Computed values

r2SCAN+rVV10 shifted to the HSE06 gap predicts that AtCl₃Nb (space group Immm) has an a-axis refractive index at 589 nm of 2.87, a refractive index at 589 nm for light polarized along b of 2.54 and a refractive index n in the crystallographic c direction at λ = 589 nm of 2.68.
HSE predicts that ErAlTeO6 (space group P-31c) (remark: 4f levels left out) has a computed bandgap energy of 5.6 eV.
r²SCAN predicts that MgCo6Ga5 (space group Immm) has a shortest Co–Ga distance of 2.45 Å and a shortest Mg–Co distance of 2.54 Å.
r²SCAN predicts that Au₄LaSi₂ (space group Cmmm) has a heat of formation of -0.5 eV per atom.
r²SCAN gives Ga₂In₂Mg (space group P4/mbm) an ε″ (interband, 0.5 eV) of 110, an ε″ (interband, 0.75 eV) of 100, an ε″ (interband, 1 eV) of 73, an ε″ (interband, 1.25 eV) of 52, an ε″ (interband, 1.5 eV) of 42 and an ε″ (interband, 2 eV) of 22.
r²SCAN predicts that Ag₂AlF₈Pb (space group P-1) has an electron density-of-states effective mass of 5.5 m0, a conduction band effective density of states N_c at 300 K of 3.3e+20 cm^-3, an energy offset of the next same-spin conduction band of 2.93 eV, a ΔE from CBM to opposite-spin CBM of 2.92 eV, a hole effective mass of 4.4 m0 and a hole density-of-states effective mass of 3.9 m0.
r²SCAN gives Hf4Cu2O (space group Fd-3m) an O NQCC (absolute value) of 0.206 MHz and an O NQR frequency ν_NQR (highest line) of 0.062 MHz.
r2SCAN+U gives Fe₃MnO₁₂Sr₄ (space group Im-3m) a Fermi-level density of states of 0.16 per eV per atom.
r²SCAN gives RuSc₄Te (space group P2₁/m) a Sc 3d contribution to N(E_F) in states per eV per Sc atom of 0.88, a Ru 4d contribution to N(E_F) in states per eV per Ru atom of 0.22, a Te 5s contribution to N(E_F) in states per eV per Te atom of 0.011 and a Te 5p contribution to N(E_F) in states per eV per Te atom of 0.071.
r2SCAN+rVV10 gives C₁₂H₁₆Cl₅N₂Sb (space group P-1) a computed smallest direct gap including spin–orbit coupling (SOC) of 2.34 eV.
r2SCAN+U predicts that CrO₆Sr₂W (space group P2₁/c) has a heat of formation of -2.8 eV per atom.
r²SCAN predicts that Pt₅Si₂Sr (space group Immm) has a shortest Pt–Si distance of 2.37 Å and a shortest Sr–Si distance of 3.22 Å.
r2SCAN shifted to the HSE06 gap gives NdCdPO (space group R-3m) a refractive index for 589 nm light polarised normal to the c axis of 3.04 and a refractive index n in the crystallographic c direction at λ = 589 nm of 3.15.
r2SCAN+rVV10 predicts that FeLa₆Te₂ (space group P-62m) has a mean Bader charge on lanthanum atoms of 0.77 e, a mean Bader charge on iron atoms of -1.55 e and a mean Bader charge on tellurium atoms of -1.53 e.
r2SCAN+rVV10 shifted to the HSE06 gap gives C₆H₁₀Cl₂N₂O (space group P-1) a refractive index at 589 nm at 40° to the c axis of 1.60, a refractive index at 589 nm at 50° to the c axis of 1.86 and a 589 nm refractive index along an indicatrix axis inclined at 47° to a of 1.89.
r²SCAN predicts that CGaLaRu₂ (space group Cmcm) has a barycentre of the filled part of the Ga 4s band referenced to the Fermi energy of -6.98 eV, an occupation n_4p per Ga atom of 2.2, a barycentre of the filled part of the Ga 4p band referenced to the Fermi energy of -2.79 eV, an occupation n_2p per C atom of 2.9 and a barycentre of the filled part of the C 2p band referenced to the Fermi energy of -4.18 eV.
r²SCAN predicts that Ti6NiP2 (space group P-62m) has a Ti 3d contribution to N(E_F) in states per eV per Ti atom of 1.02, a Ni 3d contribution to N(E_F) in states per eV per Ni atom of 0.37 and a P 3p contribution to N(E_F) in states per eV per P atom of 0.059.
r²SCAN predicts that BaSc2O(BO3)2 (space group R32) has an electron density-of-states effective mass of 0.65 m0, a conduction band effective density of states N_c at 300 K of 1.3e+19 cm^-3, a ΔE to next CB of 1.07 eV, a hole effective mass of 3.5 m0, a hole density-of-states effective mass of 3.6 m0 and a N_v at 300 K of 1.7e+20 cm^-3.
r2SCAN shifted to the HSE06 gap gives Ca₂LiNpO₆ (space group R3) a long-wavelength index of refraction of 2.02, an ε_inf of 4.07, an optical constant n at 589 nm of 2.08, a Δn(λ → ∞) of 0.038, a 589 nm birefringence of 0.041 and an Abbe coefficient of 21.
r²SCAN predicts that Al₈Fe₉Sc₂ (space group R-3m) has a slope of ln(magnetic moment) vs. ln(volume) of 1.33 and an incompressibility K of 125 GPa.
r²SCAN gives AgPdPt (space group P3m1) a Pd 4d contribution to N(E_F) in states per eV per Pd atom of 1.59, a Pt 5d contribution to N(E_F) in states per eV per Pt atom of 1.10 and an Ag 4d contribution to N(E_F) in states per eV per Ag atom of 0.12.
r2SCAN shifted to the HSE06 gap predicts that BaO₈P₂Si (space group C2/m) has a 589 nm refractive index along an indicatrix axis inclined at 5° to a of 1.64, a refractive index at 589 nm for light polarized along b of 1.64 and a principal refractive index at 589 nm (axis nearly normal to the ab plane) of 1.67.
r²SCAN predicts that Ga₂GeLa (space group P4/mmm) has an occupation n_4p per Ga atom of 1.8, a barycentre of the filled part of the Ga 4p band referenced to the Fermi energy of -3.06 eV, an occupation n_4s per Ge atom of 1.4, a barycentre of the filled part of the Ge 4s band referenced to the Fermi energy of -7.89 eV, an occupation n_4p per Ge atom of 2.5 and a barycentre of the filled part of the Ge 4p band referenced to the Fermi energy of -2.47 eV.
r²SCAN gives ZrPd5In4 (space group P4/mmm) an ε′(633 nm) of -6.7 and an imaginary part of the dielectric function at 633 nm of 11.